Computed values

scandium bismuth iron oxide (ScBiFe₂O₆) (space group R3, no. 146), +4.5% biaxial strain in the (0001) plane by PET-OMat-S (machine-learned potential) -> energy difference ΔE with respect to the unstrained lattice 45.80 meV/atom, mean in-plane stress (negative in compression) 12.82 GPa
γ-CuI (space group F-43m) by DFT (PBEsol) -> calculated E_g (direct) 1.190 eV [observed: band gap = 2.95 eV (298 K)]
ordered Hf₀.₅Zr₀.₅O₂ (space group P4̄m2, no. 115), +2% biaxial strain in the (001) plane by DFT (PBEsol) -> energy difference ΔE with respect to the unstrained lattice 15.06 meV/atom, mean in-plane stress (negative in compression) 11.09 GPa
yttrium indium gallium nitride (YInGa₄N₆) (space group Cm, no. 8), +2.4% biaxial strain in the (010) plane by DFT (PBE) -> energy difference ΔE with respect to the unstrained lattice 11.76 meV/atom, mean in-plane stress (negative in compression) 5.949 GPa
ordered W₀.₅Mo₀.₅STe, 2D slab by HSE06@PBE -> electron affinity 3.50 eV
SnS₂ (tin(IV) sulfide), 2D slab, -1.6% uniaxial strain along a shortest lattice vector by DFT (PBEsol) -> energy difference ΔE with respect to the unstrained lattice 2.484 meV/atom, 2D uniaxial stress σ (positive in tension) -1.210 N/m
Ni2CuInSb (space group P3m1) by WC -> ΔE_f -0.05 eV atom⁻¹
ordered SrBr₁.₅I₀.₅ (space group P6̄m2, no. 187) by DFT (PBEsol) -> CBM effective mass 0.42 m₀